formula, symmetry, system, functional, result
tantalum niobium titanium carbide (Ta3Nb2TiC6), "P-1, no. 2", "neutral C vacancy (next to 3 Nb and 3 Ta), supercell of 24 atoms", OFR2, density of states within about 0.4 eV of the Fermi energy 0.341 states/eV per atom
La-Pd-In compound LaPd4In2, "I4/mmm, no. 139", "(101)-oriented surface, 8.7-Å-thick slab", HSE06 hybrid DFT, density of states within about 0.2 eV of the Fermi energy 0.343 states/eV per atom
ScAgSe2, R3m, "As substituting for Se (6-fold site), 1 in 14", r2SCAN meta-GGA, energy of substitution 1.84 eV
potassium dichloroiodate(001) surface, "C2/c, no. 15", 13.0-Å-thick slab, sX-LDA, theoretical bandgap energy 3.09 eV